HSE06-D3(BJ)//r²SCAN+rVV10 run on dimer-reconstructed clean (100) surface of germanium, p(2×2) with buckled dimers, etch step CF4(g) → CF3 (on 1 Ge) + F (on 1 Ge) (CF4 breaking its C-F bond), surface area of 1.28 nm² per cell (remark: not checked against measurements) finished: relative energy of the most energetically favourable product found for the same dissociation (separated reactants taken as zero, bonding possibly unlike that in the equation) = -1.45 eV